r²SCAN (on a learned potential's structures, which DFT didn't relax again where its forces were small, with any size correction from that potential's own relaxations) predicts that Sr2Ta2O7 (space group #63) has a migration energy of interstitial copper of 0.33 eV. r²SCAN (on a learned potential's structures, which DFT didn't relax again where its forces were small, with any size correction from that potential's own relaxations) predicts that Ba2YTaO6 (space group I4/m) (ion: Cu, by: interstitial, directions: 1) has a migration energy of interstitial copper of 1.29 eV. r²SCAN (on a learned potential's structures, which DFT didn't relax again where its forces were small, with any size correction from that potential's own relaxations) predicts that Ca2SnO4 (space group #55) (ion: Cu, by: interstitial, directions: 1) has a migration energy of interstitial copper of 0.63 eV. PBEsol (on a learned potential's structures, which DFT didn't relax again where its forces were small, with any size correction from that potential's own relaxations) predicts that BaGeSi3O9 (space group P-6c2) (ion: Cu, by: interstitial, directions: 1) has a migration energy of interstitial copper of 1.36 eV. r²SCAN (on a learned potential's structures, which DFT didn't relax again where its forces were small, with any size correction from that potential's own relaxations) predicts that Ruddlesden-Popper Sr2TiO4 (space group I4/mmm) (ion: Cu, by: interstitial, directions: 1) has a migration energy of interstitial copper of 0.45 eV. r²SCAN+U (on a learned potential's structures, which DFT didn't relax again where its forces were small, with any size correction from that potential's own relaxations) predicts that orthorhombic YCoO3 (ion: Cu, by: interstitial, directions: 1) has a migration energy of interstitial copper of 0.56 eV. r²SCAN (on a learned potential's structures, which DFT didn't relax again where its forces were small, with any size correction from that potential's own relaxations) gives Y2Pd2O7 (space group #227) (ion: Cu, by: interstitial, directions: 1) a migration energy of interstitial copper of 2.13 eV.